DFT results

r2SCAN + spin-orbit coupling run on Cd4BeSe5 (space group I-4), holes finished: Seebeck coefficient at 900 K and a carrier concentration of 1e+18 cm⁻³ = 686 μV K⁻¹, Seebeck coefficient at 900 K and a carrier concentration of 1e+19 cm⁻³ = 488 μV K⁻¹, Seebeck coefficient at 900 K and a carrier concentration of 1e+20 cm⁻³ = 295 μV K⁻¹, Seebeck coefficient at 900 K and a carrier concentration of 1e+21 cm⁻³ = 129 μV K⁻¹